First-principles data

ordered RuGe0.25Si0.75 (R3, No. 146), bismuth at the silicon position, 1 of 12 replaced
functional: r2SCAN+SOC
remark: doubtful: it includes the strain energy of another functional's geometry
substitutional energy: 3.91 eV

chalcopyrite CuInSe2, (110) slab, film 8.3 angstroms in thickness
functional: PBE+D3
remark: doubtful: it includes the strain energy of another functional's geometry
surface energy: 0.63 J m-2

ZnCdSSe (Pm, No. 6)
functional: r2SCAN
remark: doubtful: it includes the strain energy of another functional's geometry
energy of mixing ΔE_mix (reference states: Zn2SSe and Cd2SSe, both in space group R3m): 16.84 meV/atom

Y3Al2 (P42/mnm), (100) surface, 12.4 Å film
functional: PBE
E_vac − E_F: 3.25 eV

InGa3Al4N8 (P1, No. 1)
functional: SevenNet-l3i5+D3(BJ) (machine-learned potential)
volume per atom: 11.4 A^3/atom

Ti9Se2 (Pbam, No. 55), (010) slab, film 15.3 angstroms in thickness
functional: PBEsol
surface energy: 1.59 J m-2

MnAs (Pnma)
functional: rev-vdW-DF2
remark: doubtful: it includes the strain energy of another functional's geometry
formation energy from the elements: -0.27 eV per atom
experiment: MnAs (NiAs type, P63/mmc): formation enthalpy = -57.7 kJ/mol (298 K)

orthorhombic LaScO3 (Pnma, No. 62), (100) slab, film 11.5 angstroms in thickness
functional: r2SCAN+D3(BJ)
VBM depth below vacuum: 5.84 eV